Mn7Ga2O6 [C2/m] | DFT-PBEsol | magnetization M: 1.48 μ_B/atom
Pu2Au2In [P4/mbm] | DFT-PBEsol (remark: not the ground state) | magnetization M: 2.23 μ_B/atom
orthorhombic Al6 Co1 Cr4 Fe1 [Amm2] | DFT-r2SCAN (remark: not the ground state; doubtful) | magnetization M: 1.00 μ_B/atom
monoclinic Au4 Cr1 [C2/m] | DFT-PBEsol | magnetization M: 0.00 μ_B/atom
Co4Ni5Pt [Amm2], +5.4% shear strain between [100] and [001] | SOGGA11 | magnetization M: 1.00 μ_B/atom
hexagonal Al3 B1 Co6 Y2 [P-6m2], under uniaxial strain of -3% in the [0001] direction, other dimensions fixed | DFT-r2SCAN (remark: doubtful) | magnetization M: 0.28 μ_B/atom
monoclinic Fe2 Ni1 Se4 [C2/m] | r2SCAN-L (remark: doubtful) | magnetization M: 0.60 μ_B/atom
monoclinic Ba1 Cu1 Mn1 S3 [P2₁/m] | SOGGA | magnetization M: 0.66 μ_B/atom
rhombohedral Mn2 O6 Ti1 Zn1 [R3], under biaxial strain of +0.75% in the (0001) plane | DFT-r2SCAN | magnetization M: 0.20 μ_B/atom
rhombohedral Ni5 Zn1 [R32] | DFT-PBEsol | magnetization M: 0.33 μ_B/atom
tetragonal In1 Pt2 U2 [P4/mbm] | DFT-HSE06 (remark: not the ground state) | magnetization M: 0.92 μ_B/atom
monoclinic Cr3 Ge5 Se2 Te6 [Cm] | DFT-r2SCAN | magnetization M: 0.75 μ_B/atom